Simulation summary

When Ho4Ga3Ge(001) surface (#25) is calculated with r²SCAN (remark: on the first side of (001), next to Ga and Ho), the r2SCAN E_act for N2_ads dissociation is 0.92 eV, the r2SCAN activation energy for N2 dissociation from the gas phase is 0.16 eV, the r2SCAN dissociative adsorption energy of N2 (adjacent fragments) is -2.04 eV and the r2SCAN saddle-point energy for N2 dissociation is 0.165 eV.
We ran r²SCAN on DyFe2Al(10-10) surface (#164) (remark: on (10−10), next to Dy and Fe) and found that its r2SCAN E_act for N2_ads dissociation is 0.81 eV, its r2SCAN dissociative adsorption energy of N2 (adjacent fragments) is -3.18 eV and its r2SCAN saddle-point energy for N2 dissociation is -0.835 eV.
We ran r²SCAN on the (010) surface of Nb5Mo (C2/m) (remark: on (010), next to Nb) and found that its r2SCAN E_act for N2_ads dissociation is 0.91 eV, its r2SCAN saddle-point energy for N2 dissociation is -2.131 eV and its r2SCAN dissociative adsorption energy of N2 (adjacent fragments) is -4.68 eV.
When Cu4Al3(010) surface (#6) is calculated with r²SCAN (remark: on the CuAl side of (010), next to Al and Cu), the r2SCAN E_act for N2_ads dissociation is 0.45 eV and the r2SCAN dissociative adsorption energy of N2 (adjacent fragments) is -0.92 eV.
We ran r²SCAN on the (001) surface of Mn2Al3Si2 (Cm) (remark: on the first side of (001), next to Al and Mn) and found that its r2SCAN E_act for N2_ads dissociation is 1.04 eV.
We ran r²SCAN on Ba11In6O3(001) surface (#140) (remark: on the Ba side of (001), next to Ba and In) and found that its r2SCAN E_act for N2_ads dissociation is 1.49 eV, its r2SCAN activation energy for N2 dissociation from the gas phase is 0.86 eV, its r2SCAN dissociative adsorption energy of N2 (adjacent fragments) is -1.03 eV and its r2SCAN saddle-point energy for N2 dissociation is 0.858 eV.
When the (001) surface of La5CS4 (I4/m) is calculated with r²SCAN (remark: on (001), next to C and La), the r2SCAN E_act for N2_ads dissociation is 0.28 eV and the r2SCAN dissociative adsorption energy of N2 (adjacent fragments) is -1.44 eV.
We ran r²SCAN on W2Al(11-20) surface (#164) (remark: on (11−20), next to W) and found that its r2SCAN E_act for N2_ads dissociation is 0.70 eV.